Computed values

Cd2SnO4 (space group Pbam), C substituting for O (5-fold site), 1 in 16 by LDA => net spin magnetisation per cell 2.062 Bohr magnetons, maximum atom-resolved spin moment 0.397 Bohr magnetons
paratellurite (tellurium dioxide), iridium substitutional on tellurium, with 12.5% iridium by HSE03 => net spin magnetisation per cell 1 Bohr magnetons, maximum atom-resolved spin moment 0.585 Bohr magnetons
CoK5SeO2 (space group P4/mmm), neutral selenium vacancy, 36-atom supercell by r2SCAN+rVV10 => net spin magnetisation per cell 8 Bohr magnetons, maximum atom-resolved spin moment 1.758 Bohr magnetons
Cr5KSe8 (space group C2/m), neutral chromium vacancy (site 3 of 3), 28-atom supercell by r2SCAN+rVV10 => net spin magnetisation per cell 24 Bohr magnetons, maximum atom-resolved spin moment 3.034 Bohr magnetons
ordered InSe0.75S0.25 (space group P3m1), bromine substitutional on selenium (site 3 of 3), with 8.33% bromine by r2SCAN+D3(BJ) (remark: doubtful: the moment doesn't fit the electron count, so bands are partly filled on this k-mesh) => net spin magnetisation per cell 0.556 Bohr magnetons, maximum atom-resolved spin moment 0.036 Bohr magnetons
AgYS2 (space group P-421m), neutral yttrium vacancy, 32-atom supercell by DD-PBE0 (remark: doubtful) => net spin magnetisation per cell 1 Bohr magnetons
Au3CsS2 (space group P-3m1), chlorine substitutional on sulfur, 1 out of 12 by PBEsol => net spin magnetisation per cell 0.959 Bohr magnetons, maximum atom-resolved spin moment 0.152 Bohr magnetons
α-cristobalite GeO2 (space group P41212), Sc substituting for Ge, 1 in 8 by PBEsol+SOC => net spin magnetisation per cell 1 Bohr magnetons, maximum atom-resolved spin moment 0.372 Bohr magnetons, maximum absolute local orbital moment 0.003 Bohr magnetons
VHf2NaF11 (space group C2/m), neutral fluorine vacancy (site 5 of 5), 30-atom supercell by PBEsol => net spin magnetisation per cell 7 Bohr magnetons, maximum atom-resolved spin moment 2.475 Bohr magnetons
MgSe (magnesium selenide) (space group R3m), iodine substitutional on selenium (site 3 of 3), 1 out of 12 by LDA (remark: doubtful) => net spin magnetisation per cell 0.000 Bohr magnetons, maximum atom-resolved spin moment 0.000 Bohr magnetons
Al3Ca3Si2SbO14 (space group P321), fluorine substitutional on oxygen (next to 1 Al and 1 Si), 1 out of 42 by PBEsol => net spin magnetisation per cell 1 Bohr magnetons, maximum atom-resolved spin moment 0.168 Bohr magnetons
ordered InTe0.25S0.75 (space group Pm), germanium substitutional on indium (site 3 of 4), with 6.25% germanium by r2SCAN => net spin magnetisation per cell 1 Bohr magnetons, maximum atom-resolved spin moment 0.170 Bohr magnetons